| compound | symmetry | case | functional | remark | result |
|---|---|---|---|---|---|
| HgGaAlS3Se | P1, triclinic | neutral Se-on-Hg antisite defect, 35-atom supercell, elemental reference states | r2SCAN | - | formation enthalpy 2.03 eV |
| (010) Ba2BiNbO6 surface | C2/m, monoclinic | 6.0 Å thick film | LDA | - | VBM depth below vacuum 5.31 eV |
| CaRu2Zn2B | P4/mmm, tetragonal | neutral missing Ru atom, 24-atom supercell, elemental reference states | PBEsol | - | formation enthalpy 2.08 eV |
| Ti2Ir2Au | P4/mbm, tetragonal | substitutional Pt impurity at the Ir site, substituted fraction x = 1/12 | r2SCAN | - | cell parameter a 7.375 angstrom; unit-cell parameter c 2.930 angstrom; ⟨d⟩ from the doped site to its 11 NNs 2.762 angstrom; ΔV/V (per-atom volumes) 0.265 % |
| MAX-phase Zr2InN | - | - | HSE06 | - | mean density of states in a window of roughly ±0.4 eV centred on EF 0.334 states/eV per atom |
| Ga2Al2BAs5 | R3m, rhombohedral | - | HSE06 | - | calculated largest spacing between adjacent energy levels near the Fermi level 0.896 eV; calculated ε(lowest unoccupied) − ε(highest occupied) 0.896 eV |
| (11-20) ordered Cd0.8Hg0.2Se surface | R3m, rhombohedral | 6.5 Å thick film | LDA | doubtful: it includes the strain energy of another functional's geometry | surface energy per unit area 0.47 J/m2 |
| Y2PtAs2 | - | film with its surfaces parallel to the (11-20) planes, slab thickness of about 8 Å, indexed in the ordered cell, Pt atoms nearest the surface replaced with Pd | PBEsol | - | EA 3.71 eV |
| LuAgTe2 | P-421m | (100) surface, 3.4 Å film | PBEsol | - | EA 4.29 eV |
| (010) Pb3Sn2SeTe4 surface | Imm2, orthorhombic | 12.6 Å thick film | HSE06 | - | average nearest-neighbor distance 2.964 angstrom; extent of the slab's atomic coordinates along the surface normal 10.16 angstrom; closest atom–atom distance 2.847 angstrom |
| U2Co2Sn | P4/mbm, tetragonal | - | rVV10 | - | magnetic moment per atom 0.35 Bohr magnetons per atom |
| ZrTi3Ge3Si5 | P2, monoclinic | substitutional In impurity at the Ge site (next to 2 Ge, 3 Si, 3 Ti and 2 Zr), substituted fraction x = 1/9 | SOGGA | doubtful: it includes the strain energy of another functional's geometry | ΔE_sub 1.62 eV |
| KMnSbI6 | P312, trigonal | neutral K interstitial, 27 atoms per supercell | PBEsol+DMFT | - | maximum dynamically screened moment of a d shell in the paramagnetic state 4.861 Bohr magnetons; largest unscreened (instantaneous) d-shell local moment 4.875 Bohr magnetons |
| (10-10) Ca3NiAl3Si2 surface | P-62m, hexagonal | 17.7 Å thick film | HISS | doubtful: it includes the strain energy of another functional's geometry | surface energy per unit area 1.15 J/m2 |
| Y6Zn5Sn | Immm, orthorhombic | - | PBEsol | - | formation energy from the elements -0.44 eV atom⁻¹ |
| MnPt4Pd3 | I4/mmm | - | HSE06 | - | mean density of states in a window of roughly ±0.4 eV centred on EF 0.558 states/eV per atom; spin polarisation in the vicinity of the Fermi level -28.16 %; maximum local spin moment 4.357 Bohr magnetons |
| Ag4Ge2S4TeSe | Cm, monoclinic | - | PBEsol | - | cell volume per atom 23.5 Å^3/atom |
| CsIrS2 | P6_3/mmc, hexagonal | - | r2SCAN | - | cell volume per atom 22.4 Å^3/atom |
| (010) YScMn2CSi2 surface | Cm, monoclinic | 5.5 Å thick film | r2SCAN | - | mean density of states in a window of roughly ±0.2 eV centred on EF 0.499 states/eV per atom; spin polarisation in the vicinity of the Fermi level 10.80 %; maximum local spin moment 2.866 Bohr magnetons |
| TiVSi4 | C2/m | (001) surface, 21.2 Å film | LDA | - | WF 4.53 eV |
| Mo3VS5Se3 | P3m1, trigonal | neutral S-on-Mo antisite defect (site 1 of 3), 36 atoms per supercell | r²SCAN+D3(BJ) | - | average outward displacement of the defect's nearest neighbors 0.077 angstrom; maximum host-atom displacement 0.149 angstrom |
| (100) Ti4Nb4Rh surface | I4/mmm, tetragonal | 9.6 Å thick film | r2SCAN | - | surface energy per unit area 2.03 J/m2 |
| Tl2LiAgI2Cl2 | Pmm2, orthorhombic | - | r2SCAN | - | cell volume per atom 32.0 Å^3/atom |
| Pt4MgGa5 | Cm, monoclinic | - | r2SCAN | - | formation energy from the elements -0.70 eV atom⁻¹ |